Ta9O21(PO4) (P4/n); DFT-r2SCAN; formation energy -3.04 eV per atom
TlGaF4 (C2/c); HSE06, of the electrons alone, at long wavelengths; birefringence 0.061; refractive index 1.638
CdAs2 (cadmium diarsenide) (I4122); r2SCAN+rVV10; volume 24.9 Å³ per atom
PbGeBr2Cl2 (P21); rev-vdW-DF2; volume 27.6 Å³ per atom